crystal & system & functional & remark & decadic logarithm of the maximum total rate coefficient for single-step unimolecular decomposition in s⁻¹ at 100 °C & decadic logarithm of the maximum total rate coefficient for single-step unimolecular decomposition in s⁻¹ at 200 °C & decadic logarithm of the maximum total rate coefficient for single-step unimolecular decomposition in s⁻¹ at 300 °C & decadic logarithm of the maximum total rate coefficient for single-step unimolecular decomposition in s⁻¹ at 400 °C & minimum possible temperature for the overall single-step unimolecular decomposition rate to reach 0.01 s⁻¹ [°C] \\
\hline
gaseous RhCp(CO)2 & 10 Pa in a N2 background of 100 Pa & unimolecular rate theory on ωB97M-V//PBE0-D3(BJ) & this method missed its lab check on main-group rates; a ground state's spin is unsure & -11.3 & -5.1 & -1.1 & 1.8 & 275 \\
gaseous Ru(PF3)5 & 10 Pa in a N2 background of 100 Pa & unimolecular rate theory on PBE0-D3(BJ) & the same calculation in ωB97M-V missed its lab check on main-group rates & -6.5 & -0.9 & 2.7 & 5.2 & 175 \\
gaseous CH2CHCHO & 10 Pa in 100 Pa of N2 & unimolecular rate theory on PBE0-D3(BJ) & the same calculation in ωB97M-V missed its lab check on main-group rates; faster routes may be missing & -32.0 & -21.6 & -14.9 & -10.2 & 725 \\
gaseous Ru(EtCp)2 & 10 Pa in 100 Pa of N2 & unimolecular rate theory on ωB97M-V//PBE0-D3(BJ) & this method missed its lab check on main-group rates & -28.5 & -18.3 & -11.7 & -7.0 & 555 \\
gaseous cyclo[C(CH2CH3)(SiI3)CHCHCHCH] & 10 Pa in a N2 background of 100 Pa & unimolecular rate theory on r2SCAN-D4//PBE0-D3(BJ) & the same calculation in ωB97M-V missed its lab check on main-group rates; faster routes may be missing & -11.2 & -4.4 & 0.0 & 3.0 & 250 \\
gaseous Si3H8 & 10 Pa in a N2 background of 100 Pa & unimolecular rate theory on PBE0-D3(BJ) & the same calculation in ωB97M-V missed its lab check on main-group rates & -15.9 & -8.8 & -4.2 & -1.2 & 370 \\
gaseous cyclo[C(CH2CH3)(SiCl3)CHCHCHCH] & 10 Pa in a N2 background of 100 Pa & unimolecular rate theory on CCSD(T)//PBE0-D3(BJ) & the same calculation in ωB97M-V missed its lab check on main-group rates; faster routes may be missing & -20.5 & -11.6 & -5.9 & -1.9 & 395 \\
gaseous Cu(hfac)(cod) & 10 Pa in 100 Pa of N2, cod: 1,5-cyclooctadiene, hfac: hexafluoroacetylacetonate & unimolecular rate theory on ωB97M-V//PBE0-D3(BJ) & this method missed its lab check on main-group rates; faster routes may be missing & -4.8 & 0.4 & 3.7 & 6.0 & 150 \\